First-principles data

## SrPtCl6 (space group R-3m)
rVV10 results
remark: doubtful
mean electron effective mass: 0.40 m_e